{"compound": "SrMgF4", "space_group": "Cmc21", "method": "GGA-PBEsol", "largest longitudinal piezoelectric stress coefficient [C/m²]": 0.96, "hydrostatic piezoelectric coefficient [pC/N]": 1.7, "largest coupling of a longitudinal thickness vibration [%]": 7.7, "least principal strain coefficient in a field along the polar axis [pC/N]": -1.7, "largest coupling of a shear thickness vibration [%]": 39.1, "largest transverse coefficient e31,f of a clamped film [C/m²]": 1.86}
{"compound": "BeF₄Sn", "space_group": "Pmn2₁, No. 31", "method": "GGA-PBEsol", "largest longitudinal piezoelectric stress coefficient [C/m²]": 0.80, "largest longitudinal piezoelectric strain coefficient [pC/N]": 33.8, "largest longitudinal piezoelectric voltage coefficient [mV m/N]": 397.4, "largest piezoelectric shear coefficient [pC/N]": 68.4, "hydrostatic piezoelectric coefficient [pC/N]": 31.2, "largest coupling of a longitudinal thickness vibration [%]": 30.6}
{"compound": "NaAlSiO4", "space_group": "I-4", "method": "GGA-PBEsol", "largest longitudinal piezoelectric stress coefficient [C/m²]": 0.59, "largest longitudinal piezoelectric strain coefficient [pC/N]": 8.6, "largest longitudinal piezoelectric voltage coefficient [mV m/N]": 141.6, "largest piezoelectric shear coefficient [pC/N]": 27.6, "hydrostatic piezoelectric coefficient [pC/N]": 0.0, "largest coupling of a longitudinal thickness vibration [%]": 6.4}